DFT results

## TiAuAlGa (Pmmm)
PET-MAD-S 1.6 (machine-learned potential) results
ΔE_mix vs. P4/mmm TiAuAl2 and P4/mmm TiAuGa2: 0.013 meV atom⁻¹